Simulation summary

[r2SCAN+rVV10] Cu adatom on Cu(100), 3% biaxial tension (remark: not checked against measurements): hopping diffusion barrier in the easiest direction = 0.687 eV, barrier for exchange with a surface atom = 0.623 eV
[r2SCAN+rVV10 with PBEsol's Born charges and ε∞] PbTiO3 perovskite, monodomain P4mm phase under -1% (001) epitaxial strain, pseudocubic axes chosen so that a ≤ b, 0 K, lattice vectors fixed (remark: this method missed its lab check; functionals disagree over twofold along one direction; functionals give different space groups; the cell is polar, so this may be a frozen ferroelectric's response): lowest principal static permittivity = 29.8, middle principal static permittivity = 410, highest principal static permittivity = 410
[DFT (LDA)] antipolar o-Hf0.5Zr0.5O2 (Pbca) with 6.25% Ga cation substitution compensated by 1.56% vacancies on the O sublattice, Hf15Zr15Ga2O63 SQS supercell, one configuration, matched to the polar phase's (001) plane at +3% biaxial strain, own lowest-energy orientation (remark: not checked against measurements): energy relative to the monoclinic film = 84.8 meV per formula unit
[ωB97M-V//ωB97X-D3(BJ)] the gas-phase dissociative electron attachment e⁻ + Al(C5Me5)Me2 → Al(C5Me5)Me + CH3⁻ (remark: not checked against measurements): thermochemical threshold energy at 0 K = 3.33 eV
[harmonic transition-state theory on r2SCAN+rVV10//rev-vdW-DF2] the reaction CH3OH* → CH2OH* + H* on Ru(10-15) (remark: the same calculation in rev-vdW-DF2 missed its lab check on barriers): log10 of the forward rate constant in s⁻¹ (200 °C) = 9.3, log10 of the forward rate constant in s⁻¹ (300 °C) = 9.7, log10 of the forward rate constant in s⁻¹ (400 °C) = 10.0, log10 of the backward rate constant in s⁻¹ (300 °C, per site at unit coverages) = 4.8, log10 of the reaction probability per collision from the gas (300 °C) = 0.0
[DFT-r2SCAN] Σ5 (210)[001] symmetric tilt grain boundary in C11b WSi2: shortest Si-Si distance = 2.46 Å, shortest Si-W distance = 2.45 Å, shortest W-W distance = 2.97 Å
[r2SCAN on r2SCAN+rVV10 geometries] borosilicate glass with four B to 15 Si (modelled as Si30B8O72), reaction B-O + H2O → B-OH + H-O of one molecule with one B-O bond, at one 1.37 Å bond picked for a low product, with the attacked B bonded to 3 O, and the leaving O to 2 B at an angle of 130° to the bond (remark: barely checked against measurements; the glass is a bond-switching model; probably about 0.2 eV too low, to judge by coupled cluster on molecules): transition-state energy (relative to the free gas and the empty glass) = 0.60 eV, activation barrier (from the molecule's lowest state beside the bond) = 0.93 eV
[transition-state theory with Eckart tunneling on PBE0-D3(BJ)//ωB97X-D3(BJ)] gas-phase reaction Hf(CH3O)3Cp + SiH3OH → Hf(OSiH3)(CH3O)3 + CpH, second reactant: a molecular model of a lone silanol, in its smallest model; surface modeled: silica (remark: not checked against measurements): log10 of the rate constant in cm³ molecule⁻¹ s⁻¹ (100 °C, high-pressure limit) = -20.4, log10 of the rate constant in cm³ molecule⁻¹ s⁻¹ (200 °C, high-pressure limit) = -19.4, log10 of the rate constant in cm³ molecule⁻¹ s⁻¹ (300 °C, high-pressure limit) = -18.7, log10 of the rate constant in cm³ molecule⁻¹ s⁻¹ (400 °C, high-pressure limit) = -18.2
[r2SCAN+rVV10] pseudomorphic Zn film on Al(100), 3 monolayers: work function = 4.33 eV, shortest distance from the first layer to substrate Al = 2.76 Å, magnitude of the top layer's Hirshfeld spin moment per atom = 0.00 μB
[DFT-HSE06] interstitial hydrogen near the interface between amorphous Al2O3 and the underlying amorphous InGa3Zn2O8, host a-Al2O3, depth from interface 2: 5.7 Å, bonded neighbors: 1 O at q = +1, 2 Al at q = -1 (remark: one site in one model; its depth differs with its charge): net spin moment (charge state -1) = 0.00 μB, length of the H atom's shortest bond, to Al (charge state -1) = 1.639 Å, intrinsic atomic orbital (IAO) charge of the H atom (charge state -1) = -0.32 e
[r2SCAN+rVV10] (0001) surface of β-Si3N4 with NH2 and NH coverages of 6.0 and 6.0 nm⁻², Si atom (in Cl4H2NSi2; bonded to 3 Cl and Si) of the adsorbed product of the step N-Si(SiCl3)Cl2* + NH3 → N-Si(SiCl3)Cl(NH2)* + HCl (earlier: Si2Cl6 binds at N-H and loses Cl as HCl; SiCl3 = trichlorosilyl), surface coverage 0.67 nm⁻² (remark: the product may have lower forms): shortest bond length Si-Cl = 2.05 Å, longest bond length Si-Cl = 2.07 Å, bond length Si-Si = 2.35 Å, height above the adsorbate-free surface's top heavy atom = 3.0 Å
[CCSD(T)//ωB97X-D3(BJ)] Cl⁺ fragment ion production via e⁻ + Si(CF3)Cl2 → Si(CF3)Cl + Cl⁺ + 2e⁻ in the gas phase (remark: not checked against measurements): thermochemical threshold energy at 0 K = 16.06 eV
[LC-ωPBE-D3(BJ)/SMD//B3LYP-D4 with no outer waters] the aqueous conversion of [MoF(OH)4(H2O)]⁻ (distorted octahedral, triplet) to [MoOF(OH)2(H2O)]⁻ (trigonal bipyramidal, singlet), balanced by liquid water (remark: not checked against measurements): standard Gibbs energy change at 25 °C = 38.3 kJ/mol
[r2SCAN+rVV10] benzotriazole adsorbed on fluorinated monoclinic HfO2(-111), with 18.3 F per nm², molecular adsorption, coverage 0.76 nm⁻² (remark: the surface is metastable, as it has a lower form; a bond of the surface opens): net Bader charge on the adsorbate = 0.21 e, vacuum level shift on adsorption = -1.54 eV
[PBE0-D3(BJ) on a saddle from the learned potential OrbMol-v2] homogeneous gas reaction in which IrCl(CO)3 and Al(CH3)3 swap ligands to yield Ir(CH3)(CO)3 and Al(CH3)2Cl (remark: not checked against measurements; DFT didn't confirm this saddle): transition-state electronic energy relative to the separated reactants (singlet path) = -36.2 kJ/mol
[CCSD(T)//ωB97X-D3(BJ)] the gas-phase ion-pair formation e⁻ + HNCO → NCO⁻ + H⁺ + e⁻, parent molecule: isocyanic acid (remark: not checked against measurements): thermochemical threshold energy at 0 K = 14.74 eV
[binary-encounter-Bethe (BEB) theory on Hartree-Fock orbitals with an ωB97M-V threshold] gaseous IrCl3(OH), name: trichloro(hydroxo)iridium (remark: not checked against measurements; its ionization threshold is unsure; Hartree-Fock's electronic state may differ from DFT's): electron-impact ionization rate coefficient (Maxwellian electrons, kT = 2 eV) = 1.6e-16 m³/s, electron-impact ionization rate coefficient (Maxwellian electrons, kT = 3 eV) = 1.8e-15 m³/s, electron-impact ionization rate coefficient (Maxwellian electrons, kT = 5 eV) = 1.5e-14 m³/s, electron-impact ionization rate coefficient (Maxwellian electrons, kT = 10 eV) = 8.8e-14 m³/s
[r2SCAN+rVV10] monoclinic (P21/c) Hf0.5Zr0.5O2 with Ge on 6.25% of the cation sites, clamped to the polar phase's (001) plane at -1% biaxial strain, in its own lowest orientation, one quasi-random Hf15Zr15Ge2O64 cell (remark: not checked against measurements): mean static permittivity (at fixed strain) = 18.5, static permittivity normal to the film (at fixed strain, with its long axis along the film's normal and its twofold axis in the film's plane) = 15.6, mean optical permittivity = 4.75, lowest principal static permittivity (at fixed strain) = 15.4, middle principal static permittivity (at fixed strain) = 19.8, highest principal static permittivity (at fixed strain) = 20.2
[LAK ΔSCF on r2SCAN geometries] m-HfO2(001) between two TaN(001) contacts, Ta atom (bonded to 1 O at 2.21 Å, 5 N at 2.22 to 2.32 Å and 1 Ta at 2.78 Å; in the electrode's outer plane) in a stack (remark: atoms' shifts narrowly missed their lab check; one small model of the interface; the stack has a lower, rebuilt form): difference of the Ta 4f binding energy from that of gaseous TaF5 (the solid's counted from the Fermi level, and the gas's from the vacuum level) = -11.66 eV, core-level Ta 4f binding-energy shift (relative to the mean line inside the electrode) = 0.21 eV
[ωB97M-V//ωB97X-D3(BJ)] gaseous Mg(OH)(OEt), name: ethoxo(hydroxo)magnesium: O 2p share of the orbital emptied by vertical ionization = 72 %, H 1s share of the orbital emptied by vertical ionization = 18 %, C 2p share of the orbital emptied by vertical ionization = 7 %, root-mean-square radius of the orbital emptied by vertical ionization = 1.4 Å
[r2SCAN with HSE06 band edges] 4H-SiC, Ag replacing C, site 2b, first shell 4 × Si at 1.88 Å on average, in the dopant's best-case growth limit, with Ag at 0 eV and C at -0.59 eV versus their elemental reference phases (remark: a lower state may be missing; not converged with the cell's size; not checked against measurements): formation energy with Fermi level at valence band top (charge +1) = 5.85 eV
[RPBE//rev-vdW-DF2] MoF5 adsorbed on Si-terminated tetragonal MoSi2(112) (remark: the same calculation in rev-vdW-DF2 missed its lab check): adsorption energy (negative if bound) = -1.73 eV, formation energy (against Mo(s), HF(g) and H2(g)) = -2.40 eV
[HSE06 ΔSCF on r2SCAN geometries] amorphous InGaZnO4 of low density (4.75 g/cm³), nearest metal to an H on metal at interstitial H (charge -1) (remark: not checked against measurements; a learned potential made the glass; without the cell's charged background, about 0.2 eV higher per unit of positive charge; most sites include a lasting rearrangement of the glass; most sites probably have a lower form): core-level Zn 2p binding-energy shift (relative to its element's mean in the defect-free film, mean over 7 sites where that is Zn) = -0.24 eV, core-level Zn 2p binding-energy shift (relative to its element's mean in the defect-free film, lowest of 7 sites where that is Zn) = -0.68 eV, core-level Zn 2p binding-energy shift (relative to its element's mean in the defect-free film, highest of 7 sites where that is Zn) = 0.69 eV
[ωB97M-V//ωB97X-D3(BJ)] gas-phase dissociation Nb(NMe2) → Nb + NMe2 (remark: not checked against measurements): bond dissociation energy at 0 K = 3.35 eV